DFT results

Formula; Space group; Method; Conduction-band effective mass [m0]
C32H36Br2N4; P-1, No. 2; r2SCAN+rVV10; 3.00